{"compound": "gallium arsenide GaAs", "system": "interstitial gold atom, charge +1", "method": "r²SCAN", "on-site force constant of Au (softest direction) [eV/Å²]": 1.6, "on-site force constant of Au (intermediate direction) [eV/Å²]": 8.8, "on-site force constant of Au (stiffest direction) [eV/Å²]": 8.8}